Calculated properties

1. V_O + N near the interface of a-HfO2 on a-In3GaZn2O8, 0.5 Å deep in a-In3GaZn2O8, measured from interface 1: r2SCAN (remark: one site in one model; a metastable level in HSE06; the glass itself may hold the carrier; the passivant doesn't stay bonded at the defect; includes a wider rearrangement of the stack; its depth differs with its charge; the same calculation in HSE06 missed its lab check) ε(+5/+4) − E_VBM, a-In3GaZn2O8 1.07 eV
2. cubic Al2Sc (Fd-3m), randomly placed Al vacancies, Al-site fraction 9%, overall site fraction 5.9/100: PBEsol shortest Sc–Sc distance 3.06 Å, smallest separation between any scandium atom and its nearest aluminum neighbour 2.96 Å, shortest Al–Al distance 2.55 Å